{"compound": "Cu3BrI2", "space_group": "Cm, #8", "system": "Imm2 order", "method": "PET-MAD-S 1.6 (machine-learned potential)", "mean atomic volume [A^3/atom]": 25.6}